First-principles data

YAG (YAG), Pd at the Al position, at the 16a Wyckoff position with 6 O nearest neighbours, average distance 1.92 Å | HSE06 | d_min(Pd–O), q = +1 1.97 Å | Pd displacement from the ideal lattice site, charge state +1 0.00 Å | d_min(Pd–O), q = 0 2.01 Å | Pd displacement from the ideal lattice site, charge state 0 0.00 Å | d_min(Pd–O), q = -1 2.17 Å | Pd displacement from the ideal lattice site, charge state -1 0.00 Å